According to r²SCAN with a full core hole, an O atom (neighbours Ga at 1.95 Å (which has 5 O), In at 2.14 Å (5 O), In at 2.16 Å (6 O), In at 2.20 Å (6 O)) in amorphous In-Ga-Zn-O (In:Ga:Zn = 4:1:1) (melt-quench model no. 5, without defects, 1 eV smearing, energy calibration from the experimental ZnO peak position) (remark: such values missed their lab check; a learned potential made the glass) has an oxygen K-edge photoabsorption onset (defined by σ reaching 0.25 Mb) of 532.19 eV, a spectral centroid E<sub>c</sub> of the oxygen K-edge absorption in the range 528 to 548 eV of 538.64 eV, a X-ray absorption peak energy E<sub>p</sub> (O K edge, 1st of 2 peaks) of 534.0 eV and an energy of the 2nd of 2 peaks in the O K-edge XANES of 539.4 eV. According to LAK with a full core hole on r²SCAN geometries, an O atom (neighbours Ga at 1.84 Å (which has 4 O), Ga at 1.84 Å (4 O), Zn at 2.02 Å (4 O)) in low-density non-crystalline InGaZnO<sub>4</sub> (mass density 5.24 g/cm³) (melt-quench model no. 7, without defects, 1 eV smearing, energy calibration from the experimental ZnO peak position) (remark: such values missed their lab check; a learned potential made the glass) has an oxygen K-edge photoabsorption onset (defined by σ reaching 0.25 Mb) of 532.52 eV, a spectral centroid E<sub>c</sub> of the oxygen K-edge absorption in the range 528 to 548 eV of 538.38 eV, a X-ray absorption peak energy E<sub>p</sub> (O K edge, 1st of 2 peaks) of 535.0 eV and an energy of the 2nd of 2 peaks in the O K-edge XANES of 546.4 eV. According to r²SCAN with half a core hole, an O atom (neighbours Ga at 1.85 Å (which has 4 O), Zn at 2.06 Å (4 O), In at 2.08 Å (5 O)) in amorphous In-Ga-Zn oxide (In:Ga:Zn = 3:1:2) (defect-free, quenched sample 6, 1 eV broadening, energy scale calibrated to ZnO's measured peak) (remark: such values missed their lab check; a learned potential made the glass) has an oxygen K-edge photoabsorption onset (defined by σ reaching 0.25 Mb) of 531.70 eV, a spectral centroid E<sub>c</sub> of the oxygen K-edge absorption in the range 528 to 548 eV of 538.61 eV, a X-ray absorption peak energy E<sub>p</sub> (O K edge, 1st of 2 peaks) of 534.2 eV and an energy of the 2nd of 2 peaks in the O K-edge XANES of 536.1 eV. At the r²SCAN with a full core hole level, an O atom (neighbours Ga at 1.82 Å (which has 4 O), In at 2.15 Å (6 O), In at 2.16 Å (6 O), In at 2.56 Å (6 O)) in In-Ga-O in the amorphous phase (In:Ga at. ratio 2:1) (melt-quench model no. 5, without defects, 1 eV smearing, energy calibration from the experimental ZnO peak position) (remark: such values missed their lab check; a learned potential made the glass) shows an oxygen K-edge photoabsorption onset (defined by σ reaching 0.25 Mb) of 532.06 eV, a spectral centroid E<sub>c</sub> of the oxygen K-edge absorption in the range 528 to 548 eV of 538.85 eV, a X-ray absorption peak energy E<sub>p</sub> (O K edge, 1st of 3 peaks) of 533.6 eV, an energy of the 2nd of 3 peaks in the O K-edge XANES of 536.3 eV and an O K-edge absorption peak energy (3rd of 3 peaks) of 539.5 eV. According to r²SCAN with a full core hole, an O atom (neighbours Zn at 1.90 Å (which has 4 O), In at 2.13 Å (6 O), In at 2.17 Å (6 O), In at 2.40 Å (6 O)) in amorphous In-Ga-Zn-O (In:Ga:Zn = 5:1:6) (melt-quench model no. 7, without defects, 1 eV smearing, energy calibration from the experimental ZnO peak position) (remark: such values missed their lab check; a learned potential made the glass) has an oxygen K-edge photoabsorption onset (defined by σ reaching 0.25 Mb) of 531.88 eV, a spectral centroid E<sub>c</sub> of the oxygen K-edge absorption in the range 528 to 548 eV of 538.27 eV, a X-ray absorption peak energy E<sub>p</sub> (O K edge, 1st of 3 peaks) of 534.1 eV, an energy of the 2nd of 3 peaks in the O K-edge XANES of 538.7 eV and an O K-edge absorption peak energy (3rd of 3 peaks) of 545.2 eV. According to r²SCAN with half a core hole, an O atom (neighbours Ga at 1.91 Å (which has 4 O), Ga at 1.91 Å (5 O), In at 2.12 Å (6 O), In at 2.58 Å (6 O)) in In-Ga-O in the amorphous phase (In:Ga at. ratio 1:2) (melt-quench model no. 4, without defects, 1 eV smearing, energy calibration from the experimental ZnO peak position) (remark: such values missed their lab check; a learned potential made the glass) has an oxygen K-edge photoabsorption onset (defined by σ reaching 0.25 Mb) of 532.50 eV, a spectral centroid E<sub>c</sub> of the oxygen K-edge absorption in the range 528 to 548 eV of 538.97 eV, a X-ray absorption peak energy E<sub>p</sub> (O K edge, 1st of 3 peaks) of 535.0 eV, an energy of the 2nd of 3 peaks in the O K-edge XANES of 537.3 eV and an O K-edge absorption peak energy (3rd of 3 peaks) of 539.5 eV. At the r²SCAN with half a core hole level, the mean spectrum of 8 random O atoms in amorphous In-Ga-Zn-O (In:Ga:Zn = 1:2:1) (melt-quench model no. 6, without defects, 1 eV smearing, energy calibration from the experimental ZnO peak position) (remark: such values missed their lab check; a learned potential made the glass) shows an oxygen K-edge photoabsorption onset (defined by σ reaching 0.25 Mb) of 531.90 eV, a spectral centroid E<sub>c</sub> of the oxygen K-edge absorption in the range 528 to 548 eV of 538.83 eV and an energy of the sole O K-edge XANES peak of 536.7 eV. According to LAK with a full core hole on r²SCAN geometries, an O atom (neighbours Ga at 1.84 Å (which has 4 O), Ga at 1.90 Å (5 O), In at 2.13 Å (5 O)) in In-Ga-O in the amorphous phase (In:Ga at. ratio 1:5) (melt-quench model no. 5, without defects, 1 eV smearing, energy calibration from the experimental ZnO peak position) (remark: such values missed their lab check; a learned potential made the glass) has an oxygen K-edge photoabsorption onset (defined by σ reaching 0.25 Mb) of 532.65 eV, a spectral centroid E<sub>c</sub> of the oxygen K-edge absorption in the range 528 to 548 eV of 538.24 eV, a X-ray absorption peak energy E<sub>p</sub> (O K edge, 1st of 2 peaks) of 534.6 eV and an energy of the 2nd of 2 peaks in the O K-edge XANES of 536.1 eV.